Calculated properties

Task: estimate the r²SCANh result for Rb₄BiGa(IO₃)₁₀ (C2).
Answer: net magnetization 0.00 μ_B/atom

Q: What does HSE06 give for Li8TaNb7O24 (R3)?
A: The heat of formation is -2.68 eV per atom.

Q: What does r²SCAN give for calcium metagermanate garnet(001) surface (remark: may be polar)?
A: The surface formation energy is 1.37 J m⁻².

Task: estimate the r²SCAN result for the (241̄) surface plane of scandium nitride (Sc₄N) (C2/c).
Answer: r²SCAN adsorption energy E_ads of molecularly adsorbed H₂ -0.19 eV

Q: What does r²SCAN give for T2-Nb₅SiB₂?
A: The shear elastic modulus is 157 GPa and the Young's modulus (Y) is 384 GPa.

Q: What does r²SCAN give for the (310) surface plane of ThGeO₄ (thorium orthogermanate) (I4₁/amd)?
A: The surface formation energy is 1.07 J m⁻².

Task: estimate the r²SCAN result for magnesium cadmium sulfide (Mg₂CdS₃) (Fdd2).
Answer: theoretical density 3.04 g/cc, energy above the lowest-energy combination of other phases 19 meV per atom and energy of cohesion 3.59 eV per atom

Q: What does r²SCAN give for Ta₃W₁₃ intermetallic (Pm3̄m)?
A: The net magnetization is 0.00 μ_B/atom.

Task: estimate the PBEsol result for B2 NiAl (Pm-3m).
Answer: average surface energy γ_avg of the Wulff particle 1.815 J m⁻², equilibrium morphology flatness 1, elongation of the Wulff polyhedron 1, particle sphericity from the Wulff construction 0.91 and 5 nm particle formation energy -0.495 eV per atom

Task: estimate the r²SCAN result for strontium zinc phosphide (SrZn₂P₂) (P3̄m1).
Answer: lowest energy change on exchanging the positions of two dissimilar atoms 3.91 eV

Task: estimate the r²SCAN result for the (11-2) surface of Ta5Nb5Mo2 (C2/m).
Answer: surface formation energy 2.73 J m⁻²

Task: estimate the r²SCAN, against HSE06's band edges result for Zn at an interstitial site in yttrium aluminum nitride (YAl₂N₃) (Cmc2₁).
Answer: depth of the defect's deepest level from the nearer band edge 0.75 eV

Q: What does r²SCAN+rVV10 give for hafnium nitride (Hf₃N) (R3̄c)?
A: The elongation of the Wulff polyhedron is 1.06, the equilibrium morphology flatness is 1, the average surface energy γ_avg of the Wulff particle is 2.41 J m⁻², the 5 nm particle formation energy is -0.743 eV per atom and the particle sphericity from the Wulff construction is 0.95.

Q: What does HSE06 give for potassium copper niobium selenide (KCu₂NbSe₄) (Ama2)?
A: The calculated lowest direct bandgap is 2.29 eV and the calculated E_g^SOC is 2.26 eV.

Task: estimate the r²SCAN result for InGeTe₃ (R3̄).
Answer: theoretical density 5.66 g/cc, energy above the lowest-energy combination of other phases -23 meV per atom and energy of cohesion 2.89 eV per atom

Q: What does HSE06 give for lanthanum tin oxide (La₂SnO₅) (Pnma)?
A: The heat of formation is -2.86 eV per atom.

Q: What does r²SCAN+rVV10 give for palladium selenide (Pd₃Se₄) (R3̄m)?
A: The theoretical density is 7.72 g/cc, the energy above the lowest-energy combination of other phases is 68 meV per atom, the energy of cohesion is 3.72 eV per atom and the density of states at the Fermi energy is 0.36 per eV per atom.

Task: estimate the r²SCAN+rVV10 result for beryllium hafnium telluride (BeHfTe) (P6₃/mmc).
Answer: average surface energy γ_avg of the Wulff particle 0.53 J m⁻², proportion of the equilibrium particle surface occupied by the dominant facet type 60 %, equilibrium morphology flatness 3.15, elongation of the Wulff polyhedron 1, particle sphericity from the Wulff construction 0.74 and 5 nm particle formation energy -0.379 eV per atom

Task: estimate the r²SCAN result for the (101) surface plane of strontium iridium boride (SrIr₂B₂) (Fddd).
Answer: surface formation energy 1.59 J m⁻²

Task: estimate the r²SCAN+rVV10, against HSE06's band edges result for a vacancy on the O sublattice in tantalum tungsten oxide (Ta₂W₂O₁₁) (R3̄m).
Answer: depth of the V_O donor level below the conduction band edge 1.20 eV

Q: What does r²SCAN+rVV10 give for Hg₇Cd₄MoTe₈S₄ (P1)?
A: The maximum magnetic moment on an individual atom is 2.24 μ_B, the spontaneous magnetization is 0.00 T, the Fermi-level spin polarization magnitude is 0.00 % and the E(lowest non-FM order) − E(FM) is -19 meV per magnetic atom.

Q: What does HSE06+D3 give for copper mercury indium telluride (CuHgInTe₃) (C222₁)?
A: The net magnetization is 0.00 μ_B/atom.

Task: estimate the r²SCAN result for the (104̄) surface plane of palladium selenide (Pd₇Se₂) (P2₁/c).
Answer: surface formation energy 0.93 J m⁻²

Q: What does r²SCAN give for AgZn3GaSe5 (P1)?
A: The heat of formation is -0.71 eV per atom.

Q: What does r²SCAN give for Cd₂Nb₂O₇ (cadmium niobate) (Fd3̄m)?
A: The heat of formation is -2.36 eV per atom.

Q: What does r²SCAN give for zirconium arsenide (Zr₃As₂) (Pnma)?
A: The shear elastic modulus is 67 GPa and the Young's modulus (Y) is 173 GPa.

Q: What does r²SCAN give for iron cobalt germanide (Fe₈Co₂Ge) (C2/m) (elements: metals)?
A: The lowest energy change on exchanging the positions of two dissimilar atoms is -0.03 eV.

Task: estimate the r²SCAN result for Ni2Pt3 (P-1) (no spin).
Answer: heat of formation -0.02 eV per atom

Task: estimate the r²SCAN+rVV10 result for a neutral I vacancy in Ba5In2I2 (Cmce).
Answer: vacancy-induced change in total magnetic moment 0.00 μ_B

Q: What does r²SCAN give for holmium titanium tantalum oxide (HoTiTaO₆) (P2₁/c)?
A: The heat of formation is -3.51 eV per atom.

Task: estimate the r²SCAN result for hafnium nitride (Hf₄N) (Cmce).
Answer: E_surf for the lowest-energy termination of the most easily formed face 2.03 J m⁻² and work function ϕ of the energetically favoured termination of the easiest-to-form crystal face 3.45 eV

Q: What does r²SCAN give for the (201̄) surface plane of zirconium titanium carbide (Zr₂TiC₂) (C2/m)?
A: The surface formation energy is 1.88 J m⁻².